{"formula": "RbBaHgSb", "sg": "F-43m", "xc": "PBEsol", "ΔEf [eV/atom]": -0.6}
{"formula": "ordered Ga0.5Al0.5P", "sg": "No. 25", "xc": "PBEsol", "ΔEf [eV/atom]": -0.5}
{"formula": "ordered HgS0.75Se0.25", "sg": "No. 25", "xc": "HSE06", "ΔEf [eV/atom]": -0.3}
{"formula": "MgPb3S3Se", "sg": "No. 160", "xc": "r²SCAN", "ΔEf [eV/atom]": -0.9}